{"compound": "palladium disulfide", "space_group": "P-3m1", "method": "LDA (VWN)", "density of states within about 0.2 eV of the Fermi energy [states/eV per atom]": 0.340, "average band velocity magnitude at E_F [10⁵ m/s]": 4.329}
{"compound": "WTi3Si3Ge", "space_group": "Pm", "system": "+2.4% (001) biaxial strain, out-of-plane dimension fixed", "method": "r²SCAN+rVV10", "density of states within about 0.2 eV of the Fermi energy [states/eV per atom]": 0.520}